Formula	Symmetry	Theory	Result
AsSe$_2$	C2/m	HSE06	calculated E$_g$^dir 0.91 eV
HfB2O5	P21/c	r2SCAN	density ρ 6.85 g/cm³; energy above the lowest-energy combination of other phases -24 meV/atom; cohesive energy 7.16 eV per atom